crystal, method, remark, result, expt.
"In₀.₁₂₅Al₀.₈₇₅N/aluminum nitride heterojunction, coherently strained to (0001)-oriented GaN", HSE06 with spin–orbit coupling, -, conduction band offset of AlN with respect to In₀.₁₂₅Al₀.₈₇₅N 0.763 eV; computed bandgap of In₀.₁₂₅Al₀.₈₇₅N 4.34 eV; computed bandgap of AlN 5.08 eV, -
Si0.65625Ge0.34375/Si on Si(110), HSE06 with spin–orbit coupling, -, conduction band offset of Si with respect to Si₀.₆₅₆₂₅Ge₀.₃₄₃₇₅ -0.0842 eV; valence band offset of Si₀.₆₅₆₂₅Ge₀.₃₄₃₇₅ with respect to Si 0.376 eV; computed bandgap of Si₀.₆₅₆₂₅Ge₀.₃₄₃₇₅ 0.831 eV; computed bandgap of Si 1.12 eV, -
"Al₀.₂₅Ga₀.₇₅N/In₀.₀₆₂₅Al₀.₉₃₇₅N heterojunction, coherently strained to (0001)-oriented GaN", HSE06 with spin–orbit coupling, -, conduction band offset of In₀.₀₆₂₅Al₀.₉₃₇₅N with respect to Al₀.₂₅Ga₀.₇₅N 0.695 eV; computed bandgap of Al₀.₂₅Ga₀.₇₅N 3.68 eV; computed bandgap of In₀.₀₆₂₅Al₀.₉₃₇₅N 4.72 eV, -
"Hg₀.₅Zn₀.₂₅Cd₀.₂₅S₀.₁₈₇₅Te₀.₈₁₂₅/magnesium telluride heterojunction, coherently strained to (110)-oriented MgTe", HSE06 with spin–orbit coupling, -, conduction band offset of MgTe with respect to Hg₀.₅Zn₀.₂₅Cd₀.₂₅S₀.₁₈₇₅Te₀.₈₁₂₅ 1.81 eV; valence band offset of Hg₀.₅Zn₀.₂₅Cd₀.₂₅S₀.₁₈₇₅Te₀.₈₁₂₅ with respect to MgTe 0.874 eV; computed bandgap of Hg₀.₅Zn₀.₂₅Cd₀.₂₅S₀.₁₈₇₅Te₀.₈₁₂₅ 0.323 eV; computed bandgap of MgTe 3.01 eV, -
"In₀.₆₂₅Ga₀.₃₇₅As/In₀.₃₁₂₅Al₀.₆₈₇₅As heterojunction, coherently strained to (001)-oriented In₀.₆₂₅Al₀.₃₇₅As", HSE06 with spin–orbit coupling, -, conduction band offset of In₀.₃₁₂₅Al₀.₆₈₇₅As with respect to In₀.₆₂₅Ga₀.₃₇₅As 0.853 eV; valence band offset of In₀.₆₂₅Ga₀.₃₇₅As with respect to In₀.₃₁₂₅Al₀.₆₈₇₅As 0.250 eV; computed bandgap of In₀.₆₂₅Ga₀.₃₇₅As 0.514 eV; computed bandgap of In₀.₃₁₂₅Al₀.₆₈₇₅As 1.62 eV, -
"InAs₀.₉₃₇₅Sb₀.₀₆₂₅/Al₀.₆₂₅Ga₀.₃₇₅Sb heterojunction, coherently strained to (001)-oriented GaSb", HSE06 with spin–orbit coupling, -, conduction band offset of Al₀.₆₂₅Ga₀.₃₇₅Sb with respect to InAs₀.₉₃₇₅Sb₀.₀₆₂₅ 1.39 eV; valence band offset of InAs₀.₉₃₇₅Sb₀.₀₆₂₅ with respect to Al₀.₆₂₅Ga₀.₃₇₅Sb -0.294 eV; computed bandgap of InAs₀.₉₃₇₅Sb₀.₀₆₂₅ 0.208 eV; computed bandgap of Al₀.₆₂₅Ga₀.₃₇₅Sb 1.30 eV, -
"Zn₀.₂₅Cd₀.₇₅Se/Zn₀.₄₃₇₅Cd₀.₁₂₅Mg₀.₄₃₇₅Se heterojunction, coherently strained to (001)-oriented Zn₀.₂₅Cd₀.₇₅Se", HSE06 with spin–orbit coupling, -, conduction band offset of Zn₀.₄₃₇₅Cd₀.₁₂₅Mg₀.₄₃₇₅Se with respect to Zn₀.₂₅Cd₀.₇₅Se 0.665 eV; valence band offset of Zn₀.₂₅Cd₀.₇₅Se with respect to Zn₀.₄₃₇₅Cd₀.₁₂₅Mg₀.₄₃₇₅Se 0.241 eV; computed bandgap of Zn₀.₂₅Cd₀.₇₅Se 1.54 eV; computed bandgap of Zn₀.₄₃₇₅Cd₀.₁₂₅Mg₀.₄₃₇₅Se 2.44 eV, -
"magnesium telluride/aluminum antimonide heterojunction, coherently strained to (110)-oriented In₀.₃₇₅Al₀.₆₂₅Sb", HSE06 with spin–orbit coupling, this method failed a lab check: barrier for electrons, conduction band offset of AlSb with respect to MgTe -0.337 eV, -
Ge/Si0.5Ge0.5 on Ge0.9375Sn0.0625(001), HSE06 with spin–orbit coupling, -, conduction band offset of Si₀.₅Ge₀.₅ with respect to Ge -0.361 eV; valence band offset of Ge with respect to Si₀.₅Ge₀.₅ 0.258 eV; computed bandgap of Ge 0.606 eV; computed bandgap of Si₀.₅Ge₀.₅ 0.502 eV, -
"In₀.₅Al₀.₅As₀.₈₇₅P₀.₁₂₅/In₀.₅Ga₀.₅As heterojunction, coherently strained to (001)-oriented In₀.₉₃₇₅Ga₀.₀₆₂₅P", HSE06 with spin–orbit coupling, -, conduction band offset of In₀.₅Ga₀.₅As with respect to In₀.₅Al₀.₅As₀.₈₇₅P₀.₁₂₅ -0.540 eV; valence band offset of In₀.₅Al₀.₅As₀.₈₇₅P₀.₁₂₅ with respect to In₀.₅Ga₀.₅As -0.327 eV; computed bandgap of In₀.₅Al₀.₅As₀.₈₇₅P₀.₁₂₅ 1.55 eV; computed bandgap of In₀.₅Ga₀.₅As 0.687 eV, -
"Al₀.₂₅Ga₀.₇₅N/aluminum nitride heterojunction, coherently strained to (0001)-oriented GaN", HSE06 with spin–orbit coupling, -, conduction band offset of AlN with respect to Al₀.₂₅Ga₀.₇₅N 1.10 eV; computed bandgap of Al₀.₂₅Ga₀.₇₅N 3.68 eV; computed bandgap of AlN 5.08 eV, -
Hg0.0625Mg0.9375Te/CdTe on CdTe(001), HSE06 with spin–orbit coupling, -, conduction band offset of CdTe with respect to Hg₀.₀₆₂₅Mg₀.₉₃₇₅Te -0.865 eV; valence band offset of Hg₀.₀₆₂₅Mg₀.₉₃₇₅Te with respect to CdTe -0.551 eV; computed bandgap of Hg₀.₀₆₂₅Mg₀.₉₃₇₅Te 2.68 eV; computed bandgap of CdTe 1.27 eV, -
"strontium zirconate/lanthanum scandate heterojunction, coherently strained to (001)-oriented KNbO₃", a dielectric-dependent hybrid with spin–orbit coupling, this method failed a lab check: barrier for electrons, conduction band offset of LaScO₃ with respect to SrZrO₃ 0.855 eV, -
"aluminum arsenide/gallium arsenide heterojunction, coherently strained to (001)-oriented Al₀.₆₂₅Ga₀.₃₇₅As", HSE06 with spin–orbit coupling, -, conduction band offset of GaAs with respect to AlAs -0.104 eV; valence band offset of AlAs with respect to GaAs -0.598 eV; computed bandgap of AlAs 1.98 eV; computed bandgap of GaAs 1.28 eV, "the interface of AlAs with GaAs: valence band offset = 0.55 eV (in size); the interface of GaAs with AlAs: conduction band offset = 0.29 eV (AlAs's edge is the higher, 300 K)"
"In₀.₂₅Ga₀.₇₅Sb/Al₀.₅Ga₀.₅Sb heterojunction, coherently strained to (001)-oriented In₀.₁₂₅Al₀.₈₇₅Sb", HSE06 with spin–orbit coupling, -, conduction band offset of Al₀.₅Ga₀.₅Sb with respect to In₀.₂₅Ga₀.₇₅Sb 0.546 eV; valence band offset of In₀.₂₅Ga₀.₇₅Sb with respect to Al₀.₅Ga₀.₅Sb 0.213 eV; computed bandgap of In₀.₂₅Ga₀.₇₅Sb 0.323 eV; computed bandgap of Al₀.₅Ga₀.₅Sb 1.08 eV, -
"magnesium selenide/ZnSe₀.₅Te₀.₅ heterojunction, coherently strained to (110)-oriented InP", HSE06 with spin–orbit coupling, -, conduction band offset of ZnSe₀.₅Te₀.₅ with respect to MgSe -0.212 eV; valence band offset of MgSe with respect to ZnSe₀.₅Te₀.₅ -1.41 eV; computed bandgap of MgSe 3.53 eV; computed bandgap of ZnSe₀.₅Te₀.₅ 1.91 eV, -
Si0.8125Ge0.1875/Si0.90625Sn0.09375 on Si0.8125Ge0.1875(110), HSE06 with spin–orbit coupling, -, conduction band offset of Si₀.₉₀₆₂₅Sn₀.₀₉₃₇₅ with respect to Si₀.₈₁₂₅Ge₀.₁₈₇₅ -0.151 eV; valence band offset of Si₀.₈₁₂₅Ge₀.₁₈₇₅ with respect to Si₀.₉₀₆₂₅Sn₀.₀₉₃₇₅ -0.212 eV; computed bandgap of Si₀.₈₁₂₅Ge₀.₁₈₇₅ 1.05 eV, -
"gallium phosphide/AlAs₀.₃₁₂₅P₀.₆₈₇₅ heterojunction, coherently strained to (001)-oriented AlAs₀.₀₆₂₅P₀.₉₃₇₅", HSE06 with spin–orbit coupling, -, conduction band offset of AlAs₀.₃₁₂₅P₀.₆₈₇₅ with respect to GaP -0.481 eV; valence band offset of GaP with respect to AlAs₀.₃₁₂₅P₀.₆₈₇₅ 0.381 eV; computed bandgap of GaP 2.11 eV; computed bandgap of AlAs₀.₃₁₂₅P₀.₆₈₇₅ 2.01 eV, -
"In₀.₅₆₂₅Ga₀.₄₃₇₅As/In₀.₇₅Al₀.₂₅As₀.₀₆₂₅P₀.₉₃₇₅ heterojunction, coherently strained to (001)-oriented InP", HSE06 with spin–orbit coupling, -, conduction band offset of In₀.₇₅Al₀.₂₅As₀.₀₆₂₅P₀.₉₃₇₅ with respect to In₀.₅₆₂₅Ga₀.₄₃₇₅As 0.629 eV; valence band offset of In₀.₅₆₂₅Ga₀.₄₃₇₅As with respect to In₀.₇₅Al₀.₂₅As₀.₀₆₂₅P₀.₉₃₇₅ 0.482 eV; computed bandgap of In₀.₅₆₂₅Ga₀.₄₃₇₅As 0.601 eV; computed bandgap of In₀.₇₅Al₀.₂₅As₀.₀₆₂₅P₀.₉₃₇₅ 1.71 eV, -
"Si₀.₄₀₆₂₅Ge₀.₅₉₃₇₅/Si₀.₉₀₆₂₅Ge₀.₀₉₃₇₅ heterojunction, coherently strained to (001)-oriented Si₀.₅Ge₀.₅", HSE06 with spin–orbit coupling, -, conduction band offset of Si₀.₉₀₆₂₅Ge₀.₀₉₃₇₅ with respect to Si₀.₄₀₆₂₅Ge₀.₅₉₃₇₅ -0.453 eV; valence band offset of Si₀.₄₀₆₂₅Ge₀.₅₉₃₇₅ with respect to Si₀.₉₀₆₂₅Ge₀.₀₉₃₇₅ 0.317 eV; computed bandgap of Si₀.₄₀₆₂₅Ge₀.₅₉₃₇₅ 0.955 eV; computed bandgap of Si₀.₉₀₆₂₅Ge₀.₀₉₃₇₅ 0.819 eV, -
"Zn₀.₂₅Cd₀.₇₅Se/Hg₀.₁₂₅Mg₀.₈₇₅Se heterojunction, coherently strained to (001)-oriented Zn₀.₂₅Cd₀.₇₅Se", HSE06 with spin–orbit coupling, -, conduction band offset of Hg₀.₁₂₅Mg₀.₈₇₅Se with respect to Zn₀.₂₅Cd₀.₇₅Se 0.587 eV; valence band offset of Zn₀.₂₅Cd₀.₇₅Se with respect to Hg₀.₁₂₅Mg₀.₈₇₅Se 0.497 eV; computed bandgap of Zn₀.₂₅Cd₀.₇₅Se 1.54 eV; computed bandgap of Hg₀.₁₂₅Mg₀.₈₇₅Se 2.62 eV, -
"Sr₀.₅Pb₀.₅Hf₀.₅Sn₀.₅O₃/LaAl₀.₂₅Lu₀.₇₅O₃ heterojunction, coherently strained to (001)-oriented Sr₀.₅Pb₀.₅Hf₀.₅Sn₀.₅O₃", a dielectric-dependent hybrid with spin–orbit coupling, this method failed a lab check: barrier for electrons, conduction band offset of LaAl₀.₂₅Lu₀.₇₅O₃ with respect to Sr₀.₅Pb₀.₅Hf₀.₅Sn₀.₅O₃ 1.86 eV, -
"Al₀.₀₆₂₅Ga₀.₉₃₇₅As₀.₈₁₂₅Sb₀.₁₈₇₅/Al₀.₇₅Ga₀.₂₅As₀.₈₇₅Sb₀.₁₂₅ heterojunction, coherently strained to (001)-oriented In₀.₅₆₂₅Al₀.₄₃₇₅P", HSE06 with spin–orbit coupling, -, conduction band offset of Al₀.₇₅Ga₀.₂₅As₀.₈₇₅Sb₀.₁₂₅ with respect to Al₀.₀₆₂₅Ga₀.₉₃₇₅As₀.₈₁₂₅Sb₀.₁₈₇₅ 0.242 eV; valence band offset of Al₀.₀₆₂₅Ga₀.₉₃₇₅As₀.₈₁₂₅Sb₀.₁₈₇₅ with respect to Al₀.₇₅Ga₀.₂₅As₀.₈₇₅Sb₀.₁₂₅ 0.411 eV; computed bandgap of Al₀.₀₆₂₅Ga₀.₉₃₇₅As₀.₈₁₂₅Sb₀.₁₈₇₅ 1.07 eV; computed bandgap of Al₀.₇₅Ga₀.₂₅As₀.₈₇₅Sb₀.₁₂₅ 1.72 eV, -
Ge0.875Sn0.125/Si0.25Ge0.75 on Ge(001), HSE06 with spin–orbit coupling, -, conduction band offset of Si₀.₂₅Ge₀.₇₅ with respect to Ge₀.₈₇₅Sn₀.₁₂₅ -0.000226 eV; valence band offset of Ge₀.₈₇₅Sn₀.₁₂₅ with respect to Si₀.₂₅Ge₀.₇₅ 0.405 eV; computed bandgap of Si₀.₂₅Ge₀.₇₅ 0.788 eV, -